Formula, Space group, System, Method, Remark, Result
bare W(110), -, "reaction SiH2(NEt2)2 → SiH2(NEt2)* + NEt2* (SiH2(NEt2)2 = bis(diethylamino)silane) at a full inhibitor layer of (dimethylamino)trimethylsilane (bound by SiMe3(NMe2) → SiC5H14N* + ½ H2; 2.0 per nm²), 1.48 nm² cell", optB88-vdW//r2SCAN+rVV10, "not checked against measurements; other bonds change too; the inhibitors move aside, over an unknown barrier", reaction energy from the separated reactants to the adsorbed products -1.27 eV
wurtzite AlN with Mg on 16.7% of the cation sites and Hf on 16.7% of the cation sites, -, "stress-free, one quasi-random Al32Mg8Hf8N48 cell", r2SCAN, the same calculation in r2SCAN+rVV10 missed its lab check, high-frequency dielectric constant perpendicular to the c axis 4.74; out-of-plane optical dielectric constant (parallel to c) 4.99
free pair of neutral beryllium and ruthenium atoms, -, "lowest electronic state found, classical scattering, repulsive part of the potential, vs. center-of-mass energy", scalar-relativistic CCSD(T), not checked against measurements, σm at 100 eV 2.14 Å²; σm at 300 eV 1.19 Å²; σm at 1000 eV 0.534 Å²; σm at 3000 eV 0.223 Å²
"Mo(NtBu)2(NMe2)2 adsorbed on hydroxylated α-Al2O3(0001), with 15.3 bridging OH per nm²", -, "adsorbed without dissociation, 0.73/nm²", ωB97M-V//r2SCAN+rVV10, not checked against measurements, "adsorption energy, negative when adsorption is favourable -1.17 eV"
tetragonal GeO₂, -, "fluorine atom occupying an oxygen lattice site next to a nitrogen atom occupying an oxygen lattice site, charge 0, atom: Ge with 1 N at 1.81 Å, 4 O at 1.82 to 1.92 Å and 1 F at 2.08 Å, 1.8 Å from the defect", r2SCAN, -, ground-state Bader charge of Ge 2.50 e; change in Ge Bader charge relative to the perfect crystal -0.08 e
4H-SiC, -, "tungsten atom occupying a silicon lattice site, k configuration on the Si sublattice, M(q = +1) = 1 μ_B, M(q = 0) = 2 μ_B", HISS, such values missed their lab check, "Eem^vert (e⁻ capture, initial q = +1) 1.44 eV; vertical defect-to-conduction-band transition energy, initial charge 0 2.17 eV; vertical emission energy for radiative capture of a hole by the defect in charge state 0 1.51 eV; optical ionization energy (vertical) for hole detrapping from charge +1 2.24 eV"
tetragonal (P4mm) BaTiO₃(001) sandwiched between SrO-terminated SrRuO₃(001) electrodes under short-circuit conditions, -, "17 cation planes thick, ending in TiO2, cubic perovskite SrRuO3 strained to fit the film, abrupt single-domain model, with Al in place of all the outermost cations at its top interface, polarized toward the top interface, planes counted from the interface that the polarization points away from", r2SCAN+rVV10, not checked against measurements, DOS at the Fermi level in cation layer 1 0.027 per eV per cation; DOS at the Fermi level in cation layer 2 0.0012 per eV per cation; DOS at the Fermi level in cation layer 3 0.00064 per eV per cation; DOS at the Fermi level in cation layer 4 2.1e-05 per eV per cation; DOS at the Fermi level in cation layer 5 1.9e-05 per eV per cation; DOS at the Fermi level in cation layer 6 5.3e-07 per eV per cation
polar orthorhombic (Pca21) ZrO2 with Sr on 3.12% of the cation sites and Mo on 3.12% of the cation sites, -, "stress-free, one quasi-random Zr30SrMoO64 cell, single domain, axis 1 the long one and 3 along the polarization as counted from fluorite", HSE06, not checked against measurements, elastic constant C11 248 GPa; elastic constant C22 364 GPa; elastic constant C33 359 GPa; elastic constant C23 117 GPa; elastic constant C13 64 GPa; elastic constant C12 93 GPa
amorphous In-Ga-Zn oxide (In:Ga:Zn = 3:2:1), -, "O atom (bonded to 2 In, 1 Ga and 1 Zn at 1.96 to 2.19 Å), defect-free, quenched sample 2", r2SCAN with semicore states, such values missed their lab check; a learned potential made the glass, ¹⁷O NMR quadrupolar coupling parameter C_Q 1.86 MHz
BN, F-43m, "interstitial B, charge +2, spin 1/2, about C3v symmetry, nucleus: B with 4 N at 1.55 to 1.59 Å, 2.48 Å from the atom with the most spin", HSE06, this charge is never the stable one, ¹¹B quadrupolar coupling constant CQ -0.43 MHz; asymmetry of the EFG tensor 0.00; ∫(ρ↑ − ρ↓) dV over the atom's Voronoi cell 0.017 electrons; net s-electron spin within the atom's projector augmented-wave sphere 0.003 electrons; l = 1 component of the spin population in the atom's PAW sphere -0.003 electrons
F⁻-induced Si–Ge bond scission in the SiGe model cluster Si(GeH₃)F₂-GeH₃ in water, -, "explicit solvation by 3 further H2O, 1 mol dm⁻³ etchant, by an associative mechanism", r2SCAN-D4/SMD//B3LYP-D4, this method missed its lab check, G(product complex) − G(separated reactants) at 25 °C -104.6 kJ/mol
intermediate in the aqueous oxidation of the Si-H bond of Si(AsH2)(SiH3)(OH)-H (a cluster model of silicon with arsenic) by H2O2, -, "3 further explicit waters, etchant at 1 mol/L, multistep oxidation; at this point: adduct", ωB97M-V/SMD//B3LYP-D4, -, Wiberg bond order between the central Si and the leaving H 0.86; IAO atomic charge at the Si centre 0.97 e; IAO charge on the leaving H -0.20 e
gas-phase reaction Cu(acac)2 + HF → CuF(acac) + Hacac, -, acac: acetylacetonato, ωB97M-V//PBE0-D3(BJ), not checked against measurements, "heat of reaction at 298 K (ΔH, negative if exothermic) 71.6 kJ/mol; Gibbs free energy change of the reaction at 298 K and 1 bar 52 kJ/mol; Gibbs free energy change of the reaction at 500 K and 1 bar 38 kJ/mol; Gibbs free energy change of the reaction at 700 K and 1 bar 24 kJ/mol"
Ni3Al, Pm-3m, "C migration by the interstitial mechanism, under 1 bar each of CH4 and H2, as if the solution stayed dilute and no compound formed", RPBE + harmonic transition-state theory on rescaled r2SCAN geometries and vibrations, "not checked against measurements; run without spin, though r2SCAN would give the crystal moments; beyond the dilute limit, so only a formal value", log10 permeability in atoms/(m·s) at 400 °C 3.0; log10 permeability in atoms/(m·s) at 800 °C 12.6
the reaction CHC(CF3)O* → CC(CF3)O* + H* on Ru(0001), -, -, r2SCAN+rVV10//rev-vdW-DF2, not checked against measurements, energy of reaction with all species adsorbed separately -0.21 eV
tetragonal (P42/nmc) ZrO2 with Sr on 6.25% of the cation sites and compensating vacancies on 3.12% of the O sites, -, "stress-free, one quasi-random Zr30Sr2O62 cell", HSE06, not checked against measurements, theoretical bandgap (counting any defect levels) 5.71 eV
substitutional La on the W site in amorphous W₂N, -, averaged over the different sites, r2SCAN, not checked against measurements; a learned potential made the glass; only 1 site gave a value; sites were chosen for an easy hop of the host's atom, "dopant–vacancy pair binding energy, adjacent W vacancy, positive if attractive 1.57 eV"
amorphous AlF₃ (a-AlF₃), -, "reaction AlH* + F* + SiH4(g) → AlH2* + SiH3F(g) at a top Al atom (originally bonded to 5 F), lateral cell area of 1.39 nm²", r2SCAN+rVV10, not checked against measurements; a state may be metastable; one site of one small amorphous model, ΔE of ligand uptake 1.13 eV
*HCN → *CH + *N on Al₃Ta(110) (Al-terminated), -, -, rev-vdW-DF2, not checked against measurements, energy of reaction with all species adsorbed separately -0.46 eV
interstitial H in amorphous In-Ga-Zn oxide (In:Ga:Zn = 2:1:2), -, "charge -1, with H bonded to Zn at 1.67 Å, In at 1.96 Å, and 2.51 Å from the nearest O", r2SCAN, a learned potential made the glass; this method's wavenumbers just missed their lab check, highest H vibrational frequency in the harmonic approximation 1515 1/cm; Bader charge on H -0.47 e
amorphous InGaZnO_x (In/Ga/Zn molar ratio 1/3/2), -, "In atom (with a share of the trapped electrons; neighbours O at 2.20, 2.27 and 2.35 Å; nearest metal Zn at 2.88 Å; 3.05 Å from the defect) at interstitial H (charge -1; as a hydroxyl; nearest metals Ga at 2.4 Å, Zn at 2.5 Å, In at 3.1 Å, Ga at 3.4 Å and Zn at 3.7 Å)", HSE06 on r2SCAN geometries, "such values missed their lab check, which had only other elements; a learned potential made the glass; it may ionize in a larger cell; metals trap two of the electrons, and in HSE06 such forms are almost never as stable as charge +1", quadrupole coupling constant C_Q of ¹¹⁵In 329 MHz; asymmetry ηQ of the quadrupole coupling tensor 0.53
elementary step AlH₃Cl* → AlH₃* + Cl* at the Al/Ni-terminated (110) surface of NiAl, -, -, r2SCAN+rVV10//rev-vdW-DF2, the same calculation in rev-vdW-DF2 missed its lab check; no saddle was found on the path; the top lies below the separated reactants or products, "activation energy along the proposed path, from the adsorbed reactant 0.55 eV"
adsorbed gold cluster of 3 atoms on graphene, -, no reaction with the surface, rev-vdW-DF2, the same calculation in r2SCAN+rVV10 missed its lab check, energy of the heaped or upright form less the flat-lying form -0.20 eV
amorphous InGaZnO4 of low density (4.75 g/cm³), -, "Ga atom (bonded to 4 O at 1.84 to 1.85 Å), defect-free, quenched sample 1", r2SCAN with semicore states, such values missed their lab check; a learned potential made the glass, ⁷¹Ga quadrupole coupling C_Q (eQV_zz/h) -7.8 MHz
a-SiO₂ with 4.1 surface OH sites per nm², -, "band of the O-H stretch of weakly hydrogen-bonded OH bonded to Si (one mode per cell) at the reacting site before the step O-H* + HfCl4 → O-HfCl3* + HCl, lateral cell size 1.5 nm²", rev-vdW-DF2, "not checked against measurements; one small patch, and a learned potential made the glass", surface-normal component of the infrared intensity per cell 11 km/mol
rutile MgF₂, P4₂/mnm, aluminum atom occupying a magnesium lattice site, DD-RSH-CAM, -, "nearest-neighbour Al–F distance, charge state +1 1.80 Å; off-centre displacement of the Al atom at charge +1 0.01 Å; nearest-neighbour Al–F distance, charge state -1 2.06 Å; off-centre displacement of the Al atom at charge -1 0.15 Å"
CH₃NCH* on the N-terminated ε-TaN(10-11) surface, -, -, RPBE//rev-vdW-DF2, the same calculation in rev-vdW-DF2 missed its lab check, "formation energy taking CH₄(g), NH₃(g) and H₂(g) as reference states 1.31 eV"
diamond cubic Si, Fd-3m, "substitutional arsenic dopant next to a monovacancy, global-minimum configuration found for each charge state", r2SCAN, -, lowest principal elastic dipole moment at charge 0 (positive sign: defect expands the lattice) -20.7 eV; intermediate eigenvalue of the elastic dipole tensor in charge state 0 (positive for lattice expansion) -4.9 eV; largest principal value of the elastic dipole tensor in charge state 0 (positive for lattice expansion) 1.0 eV
non-crystalline HfO₂ layer over a non-crystalline In₃GaZn₂O₈ underlayer, -, Hf atom (bonded to 5 O at 1.90 to 2.10 Å; 4.5 Å from the defect's centre; 1.6 Å into the amorphous HfO2 from the interface) at an O vacancy with added H (charge +3; 0.3 Å into the amorphous HfO2 from the interface) in a stack, PBEsol ΔSCF on HSE06 geometries, atoms' shifts narrowly missed their lab check; one small model of the interface; includes a wider rearrangement of the stack; atoms move off their sites; the passivant doesn't stay bonded at the defect; the frozen core made Hf's shifts 21% too large in test molecules, "EB − ⟨EB⟩ for Hf 4f (average taken inside the amorphous HfO₂ without the defect) 0.38 eV; hafnium 4f chemical shift excluding final-state screening, referred to the average photoemission line inside the amorphous HfO₂ film without the defect 0.31 eV; Hf 4f final-state shift, referenced to the mean peak position in the interior of the pristine amorphous HfO₂ 0.07 eV"
gas-phase reaction Ru(EtCp)(dmpd) + H2O → Ru(EtCp)(OH) + Hdmpd, -, "dmpd: 2,4-dimethylpentadienyl", CCSD(T)//PBE0-D3(BJ), not checked against measurements; the saddle lies below the separated products; the barrier from the reactants' complex may be much higher, "HTS − ΣH(separated reactants) at 298 K, one step 99.8 kJ/mol"
β-phase Si₃N₄ (0001) surface with areal densities of 6.0 NH₂/nm² and 6.0 NH/nm², -, "band of the skeletal bend at Mo bonded to five C and N (mixed with the skeletal bend at C bonded to Mo and O; 2 modes per cell) at the reacting site after the step Mo(CO)6 → Mo(CO)5* + CO, lateral cell size 1.5 nm²", PBEsol, not checked against measurements; the product may have lower forms, surface-normal component of the infrared intensity per cell 29 km/mol
first transition state in the aqueous cleavage of the Si-N bond of Si(NH2)2F-NHSiH3 (a cluster model of silicon nitride) by water (helped by F⁻), -, "3 further explicit waters, etchant at 1 mol/L, associative path; at this point: Si-O forms and H transfer", ωB97M-V/SMD//B3LYP-D4, -, Wiberg bond order between the central Si and the leaving N 0.77; IAO atomic charge at the Si centre 1.82 e; IAO charge on the leaving N -1.20 e; Wiberg bond index of the forming Si–O bond 0.18